First-principles data

beta-AgGaO2; r2SCAN; ΔH_f -1.33 eV/atom
TiTaCr (Cmcm); r2SCAN; ΔH_f 0.06 eV/atom
CsSeO2F (Pnma); r2SCAN; ΔH_f -1.68 eV/atom
YCoMnO5 (C2/c); r2SCAN+U; ΔH_f -2.37 eV/atom
BaSe3 (P-42_1m); r2SCAN; ΔH_f -1.24 eV/atom
Zn2InO4 (P2/m); r2SCAN; ΔH_f -1.49 eV/atom
RhZn3As3 (Cmc2_1), no spin; r2SCAN+rVV10; ΔH_f -0.05 eV/atom
Ti13Ga3B20 (P-3m1); r2SCAN; ΔH_f -1.00 eV/atom
Cd4MnFe4Al6S20 (C2); r2SCAN; ΔH_f -0.94 eV/atom
Li2TlBi (P6_3/mmc); r2SCAN+rVV10; ΔH_f -0.36 eV/atom
CrAgIn8 (P4mm); r2SCAN; ΔH_f 0.01 eV/atom
Fe5AgSe2 (P4mm); r2SCAN+rVV10; ΔH_f -0.07 eV/atom